formula, space group, system, theory, result, experiment
CsCoHfI₇, #160, -, PBE, ρ 4.78 g/cm3; energy above the lowest-energy combination of other phases 74 meV atom⁻¹; cohesive energy (E_coh) 2.89 eV per atom, -
AsClF₈, #15, -, r2SCAN+D4, ρ 3.06 g/cm3; energy above the lowest-energy combination of other phases -52 meV atom⁻¹, "AsClF8 (monoclinic): density 2.874 g/cm³ (single crystal, X-ray density, single-crystal X-ray diffraction)"
FeTiF₈, #31, -, r2SCAN+U+rVV10, ρ 3.48 g/cm3; energy above the lowest-energy combination of other phases 35 meV atom⁻¹, -
BaCdAu₂(CN)₆, #1, -, PBEsol, ρ 4.19 g/cm3, -
Fe3Si, P63/mmc, -, r2SCAN, ρ 7.09 g/cm3; energy above the lowest-energy combination of other phases 46 meV atom⁻¹; cohesive energy (E_coh) 4.82 eV per atom; DOS at the Fermi level 0.56 per eV per atom, "Fe3Si (D0_3, Fm-3m): density 7.25 g/cm³ (from lattice parameters)"
Na₂MnFeP₂, #115, -, r2SCAN, ρ 3.41 g/cm3; cohesive energy (E_coh) 3.36 eV per atom, -
YCo₄Ni, #187, -, r2SCAN, ρ 7.75 g/cm3; energy above the lowest-energy combination of other phases 44 meV atom⁻¹; cohesive energy (E_coh) 4.72 eV per atom; DOS at the Fermi level 0.62 per eV per atom, -
CsOH·2H2O, I4mm, -, r2SCAN, ρ 3.08 g/cm3; energy above the lowest-energy combination of other phases 19 meV atom⁻¹; cohesive energy (E_coh) 3.53 eV per atom, -
Cs₂GeSi, #15, spin-restricted, r2SCAN, ρ 3.77 g/cm3; cohesive energy (E_coh) 2.71 eV per atom, -
α-CdCrO₄, -, -, r2SCAN+U, ρ 4.41 g/cm3; energy above the lowest-energy combination of other phases -130 meV atom⁻¹, "density 4.5 g/cm³ (orthorhombic, 298 K)"
AgI₈Br, #5, -, r2SCAN+rVV10, ρ 5.24 g/cm3; energy above the lowest-energy combination of other phases 11 meV atom⁻¹, -
Cs₂CuO₂, #74, -, r2SCAN, ρ 5.53 g/cm3; energy above the lowest-energy combination of other phases 166 meV atom⁻¹; cohesive energy (E_coh) 3.19 eV per atom, -
Mn₂N, #129, -, PBE, ρ 6.92 g/cm3; energy above the lowest-energy combination of other phases 56 meV atom⁻¹; cohesive energy (E_coh) 4.58 eV per atom; DOS at the Fermi level 0.64 per eV per atom, Mn2N (phase not stated): density 6.51 g/cm³ (X-ray)
KPbIO₆, #149, -, r2SCAN, ρ 5.15 g/cm3; energy above the lowest-energy combination of other phases 26 meV atom⁻¹; cohesive energy (E_coh) 3.29 eV per atom, -
Li₂V₃O₇, #146, -, r2SCAN+U, ρ 3.84 g/cm3; energy above the lowest-energy combination of other phases 116 meV atom⁻¹, -
CuMnF₄, #14, -, r2SCAN, ρ 4.82 g/cm3; energy above the lowest-energy combination of other phases 23 meV atom⁻¹; cohesive energy (E_coh) 4.13 eV per atom, -
CaPtIn, #62, -, PBE, ρ 8.44 g/cm3; energy above the lowest-energy combination of other phases -29 meV atom⁻¹; cohesive energy (E_coh) 4.08 eV per atom; DOS at the Fermi level 0.46 per eV per atom, -
KB₅C, #129, -, PBE, ρ 2.47 g/cm3; energy above the lowest-energy combination of other phases -61 meV atom⁻¹; cohesive energy (E_coh) 5.85 eV per atom, -
Ba2CeMoO6, P4/mnc, -, r2SCAN+U, ρ 6.51 g/cm3; energy above the lowest-energy combination of other phases 11 meV atom⁻¹, -
RbLiZrF₆, #129, -, r2SCAN, ρ 3.44 g/cm3; energy above the lowest-energy combination of other phases 32 meV atom⁻¹; cohesive energy (E_coh) 5.14 eV per atom, -
Na₂W₄O₁₃, #119, -, r2SCAN+rVV10, ρ 6.38 g/cm3; cohesive energy (E_coh) 6.15 eV per atom, -
MgHfRh₂, #225, -, PBE, ρ 10.46 g/cm3; cohesive energy (E_coh) 5.68 eV per atom; DOS at the Fermi level 0.26 per eV per atom, -
KBa₂InTe₄, #121, -, PBE, ρ 5.15 g/cm3; energy above the lowest-energy combination of other phases 56 meV atom⁻¹; cohesive energy (E_coh) 3.28 eV per atom, -
ZnNi(CN)₂, #156, -, r2SCAN, ρ 4.12 g/cm3; energy above the lowest-energy combination of other phases 481 meV atom⁻¹; cohesive energy (E_coh) 4.79 eV per atom, -
Cs₂Cr₃P₃, #38, -, r2SCAN+rVV10, ρ 4.29 g/cm3; cohesive energy (E_coh) 3.42 eV per atom; DOS at the Fermi level 0.222 per eV per atom, -
Hg₂SnS₄, #82, -, r2SCAN, ρ 5.94 g/cm3; energy above the lowest-energy combination of other phases 44 meV atom⁻¹; cohesive energy (E_coh) 2.57 eV per atom, -
TlNiO₃, #146, -, r2SCAN+U+rVV10, ρ 9.65 g/cm3, -
Rh₄Sn₃Sb₆Se₃, #146, -, r2SCAN+rVV10, ρ 7.58 g/cm3; energy above the lowest-energy combination of other phases 110 meV atom⁻¹; cohesive energy (E_coh) 4.08 eV per atom, -
PoSeS, P3m1, -, r2SCAN+rVV10, ρ 6.40 g/cm3; energy above the lowest-energy combination of other phases -26 meV atom⁻¹; cohesive energy (E_coh) 2.85 eV per atom, -
Pb₃WO₅I₂, #63, -, r2SCAN, ρ 8.06 g/cm3; energy above the lowest-energy combination of other phases 25 meV atom⁻¹; cohesive energy (E_coh) 4.58 eV per atom, -
Pb₃(IO₃)₂F₄, #12, -, r2SCAN+rVV10, ρ 6.64 g/cm3; energy above the lowest-energy combination of other phases 58 meV atom⁻¹; cohesive energy (E_coh) 3.57 eV per atom, -
BeZrN₂, #8, -, PBE, ρ 4.82 g/cm3; cohesive energy (E_coh) 6.30 eV per atom, -